Calculated properties

When the (001) surface plane of tetragonal CoNi4 [I4/m, #87] (6.9-Å-thick slab) is calculated with DFT (PBEsol), the magnetic moment per atom is 0.90 μB/atom.

When monoclinic MnPtSe4 [C2/m, #12] is calculated with rev-vdW-DF2+U (remark: not the ground state), the magnetic moment per atom is 0.53 μB/atom.

We ran DFT (r2SCAN) on YCoSb2 [P4/nmm] and found that its magnetic moment per atom is 0.30 μB/atom.

We ran DFT (PBEsol) on tetragonal Pr2BiO2 [I4/mmm, #139] and found that its magnetic moment per atom is 0.75 μB/atom.

When the (10-10) surface of Fe2Co3Ga [P-3m1] (6.9 Å film) is calculated with DFT (r2SCAN), the magnetic moment per atom is 1.76 μB/atom.

When Fe10Si [C2/m] is calculated with DFT (PBEsol), the magnetic moment per atom is 1.82 μB/atom.

We ran DFT (PBEsol) on triclinic Ba2MnNiAs2N [P1, #1] and found that its magnetic moment per atom is 0.22 μB/atom.

When the (110) surface plane of cubic CrMnIrSi [F-43m, #216] (6.2-Å-thick slab) is calculated with DFT (r2SCAN), the magnetic moment per atom is 1.68 μB/atom.

We ran DFT (PBEsol) on tetragonal HfMn4As2 [P42/mnm, #136] (remark: doubtful) and found that its magnetic moment per atom is 0.07 μB/atom.

We ran r2SCAN+rVV10 on the (110) surface plane of orthorhombic FeCoNi4 [Pmm2, #25] (8.0-Å-thick slab) and found that its magnetic moment per atom is 1.29 μB/atom.

We ran HSE03 on MnBeSe2 [P-4m2] and found that its magnetic moment per atom is 1.25 μB/atom.

We ran PBEsol+SOC on the (001) surface plane of cubic Co4InS8 [F-43m, #216] (4.8-Å-thick slab) and found that its magnetic moment per atom is 0.22 μB/atom.

When the (10-10) surface plane of hexagonal MnFeAs [P-62m, #189] (21.4-Å-thick slab) is calculated with DFT (PBEsol), the magnetic moment per atom is 1.48 μB/atom.

We ran optPBE-vdW on tetragonal PdNi4Cu4 [I4/mmm, #139] and found that its magnetic moment per atom is 0.12 μB/atom.

When rhombohedral K2MnReF12 [R-3m, #166] is calculated with DFT (PBEsol), the magnetic moment per atom is 0.25 μB/atom.

We ran DFT (PBEsol) on the (100) surface of NpIr2Si2 [P4/nmm] (4.1 Å film) (remark: not the ground state) and found that its magnetic moment per atom is 0.68 μB/atom.

We ran SOGGA on monoclinic RhCoRu2Ni2 [Cm, #8] and found that its magnetic moment per atom is 0.39 μB/atom.

We ran r2SCAN+SOC on the (100) surface plane of tetragonal NpCuPO [P4/nmm, #129] (3.7-Å-thick slab) and found that its magnetic moment per atom is 0.78 μB/atom.

We ran vdW-DF2 on a (110) surface slab of MnRhTe (about 11 Å thick, orientation given in the ordered crystal's axes, with cadmium in place of the outermost manganese) and found that its magnetic moment per atom is 0.74 μB/atom.

We ran r2SCAN+rVV10 on the (001) surface plane of cubic NaRhF6 [Fm-3m, #225] (12.5-Å-thick slab) and found that its magnetic moment per atom is 0.25 μB/atom.

We ran hybrid DFT (HSE06) on the (001) surface plane of orthorhombic Co3Ni [Pmmn, #59] (12.8-Å-thick slab) (remark: doubtful: the run may have ended in a false, metastable or unconverged electronic or spin state) and found that its magnetic moment per atom is 1.63 μB/atom.

When orthorhombic Fe2CrMn [Immm, #71] is calculated with DFT (r2SCAN) (remark: doubtful), the magnetic moment per atom is 1.35 μB/atom.

When hexagonal Nb2Cu3Al [P63/mmc, #194] is calculated with DFT (r2SCAN), the magnetic moment per atom is 0.29 μB/atom.

We ran HISS on the (11-20) surface of CoOsF6 [R-3] (13.0 Å film) and found that its magnetic moment per atom is 0.62 μB/atom.

We ran DFT (r2SCAN) on the (110) surface plane of cubic Cs2OsCl6 [Fm-3m, #225] (10.8-Å-thick slab) and found that its magnetic moment per atom is 0.22 μB/atom.

When KScRu2O6 [Imm2] is calculated with DFT (PBEsol), the magnetic moment per atom is 0.00 μB/atom.

When the (100) surface plane of tetragonal GdPtSi [I41md, #109] (8.2-Å-thick slab) is calculated with hybrid DFT (HSE06), the magnetic moment per atom is 2.43 μB/atom.

We ran DFT (r2SCAN) on a (100) film of Co2Pd2Ni5 (about 10 Å thick (on the ordered crystal's own axes), with Pt for the outermost Co) and found that its magnetic moment per atom is 0.77 μB/atom.

We ran r2SCAN+rVV10 on a two-dimensional structure of monoclinic MoTlOI4 [C2, #5] (3-layer stack) (remark: not the ground state) and found that its magnetic moment per atom is 0.14 μB/atom.

When the (100) surface plane of orthorhombic Rb2AgVSe4 [Fddd, #70] (5.9-Å-thick slab) is calculated with HISS, the magnetic moment per atom is 0.12 μB/atom.

We ran DFT (PBEsol) on the (10-11) surface of AlB2-type CrB2 [P6/mmm] (7.7 Å film) and found that its magnetic moment per atom is 0.09 μB/atom.

When the (001) surface plane of monoclinic CoCu2 [P2/m, #10] (18.5-Å-thick slab) is calculated with optB88-vdW, the magnetic moment per atom is 0.52 μB/atom.